## sodium metaphosphate (R-3c, no. 167)
LDA results
E_form: -2.1 eV atom⁻¹
lab value: NaPO3 (phase not stated): formation enthalpy -288.6 kcal/mol, or -2.503 eV/atom (298 K)

## magnesium cadmium zinc oxide (Mg2CdZnO4) (P4/mmm, no. 123)
PBE results
volume: 11 Å³/atom

## tin silicide (Sn3Si2) (R3m, no. 160)
PET-OMat-S (machine-learned potential) results
Hill-averaged shear modulus GH: 25.14 GPa
modulus of elasticity (Hill average): 63.87 GPa
elastic constant C11: 80.71 GPa
elastic constant C12: 27.41 GPa
elastic constant C13: 26.85 GPa
elastic constant C33: 94.03 GPa

## B6N5P (R3, no. 146), biaxial ε∥ = -2.4%, (0001) plane
GLLB-SC results
theoretical direct gap Eg,dir: 5.333 eV

## Ti-Ta-Mo-Ru compound Ti2TaMoRu4 (P4/mmm, no. 123)
PET-OMat-S (machine-learned potential) results
Hill-averaged shear modulus GH: 53.44 GPa
modulus of elasticity (Hill average): 148.3 GPa
elastic constant C11: 314.4 GPa
elastic constant C12: 157.4 GPa
elastic constant C13: 204.6 GPa
elastic constant C33: 233.9 GPa

## BiSb3Se2Te4 (R3m, no. 160), biaxial ε∥ = +2%, (0001) plane
PBE+D3(BJ) results
volume: 31 Å³/atom

## MgCdC2S6 (R-3, no. 148), +1% biaxial (0001) strain at constant perpendicular cell length
PBE results
direction-averaged hole mass mh (harmonic mean): 1.173 m_e
E_strained − E_unstrained: 1.508 meV atom⁻¹
average in-plane normal stress (+ tensile, − compressive): 1.271 GPa

## ruthenium cobalt nickel silicide (RuCoNi2Si8) (R3m, no. 160), under 2 GPa
PBEsol results
electronic density of states near the Fermi level (within about 0.4 eV): 0.271 states/eV per atom

## cobalt nickel germanide (Co2NiGe6) (P-3m1, no. 164), keeping the Co2NiSi6 lattice
PBE results
electronic density of states near the Fermi level (within about 0.2 eV): 0.235 states/eV per atom

## SiCO4 (P21, no. 4)
PBEsol results
lattice parameter a: 4.478 Å
unit-cell parameter b: 4.269 Å
unit-cell parameter c: 6.211 Å
calculated density: 2.912 g/cm3
mean nearest-neighbour (NN) spacing: 1.457 Å
β (conventional cell): 90.23 °

## SnSiO4 (Pmma, no. 51)
r2SCAN results
remark: doubtful
direction-averaged hole mass mh (harmonic mean): 1.638 m_e

## CsRbSn2Cl6 (P4/mmm)
PET-OMAD-S+D3(BJ) (machine-learned potential) results
E_form: -1.5 eV atom⁻¹